Calculated properties

Formula & Symmetry & Case & Functional & Remark & Result \\
\hline
Sr3CoC3PN2 & Pm & - & r2SCAN+rVV10 & doubtful: the cell and its end members may not have kept one structure & E_mix (ref. Sr3CoC3N3 and Sr3CoC3P3, both P63/m) 11.75 meV per atom \\
IrSbP & P21/c & (001) face, 11.5 Å slab & DFT-r2SCAN & - & average nearest-neighbor distance ⟨dNN⟩ 2.386 angstrom; distance between the top and bottom atomic planes of the slab 9.868 angstrom; minimum atomic pair distance r_min 2.240 angstrom \\
Ba2CaB2Se6 & C2/m & - & DFT-PBEsol & - & V/N 27 Å^3/atom \\
silicon monophosphide & R3m & atomically thin sheet, 2 monolayers & DFT-r2SCAN & - & hole effective mass (harmonic mean over directions) 3.861 m0 \\
IrCu2Al9 & P4/mmm & neutral antisite Al on the Cu sublattice (Al_Cu), 48-atom simulation cell & r2SCAN+SOC & - & density of states within about 0.4 eV of the Fermi energy 0.334 states/eV per atom \\
AlB2-type niobium diboride & P6/mmm & substitutional Rh on the Nb site (Rh_Nb), on 1 of 8 sublattice sites & r2SCAN+SOC & - & density of states within about 0.4 eV of the Fermi energy 0.312 states/eV per atom \\
In6AlSb7 & I-4m2 & substitutional Ge on the In site (Ge_In) (site 1 of 3), on 1 of 12 sublattice sites & r2SCAN+SOC & doubtful: it includes the strain energy of another functional's geometry & energy of substitution 1.3 eV \\
UPb2TeO8 & P21/c & (001) face, 11.9 Å slab & MACE-MPA-0 (machine-learned potential) & - & surface energy σ 0.5 J m⁻² \\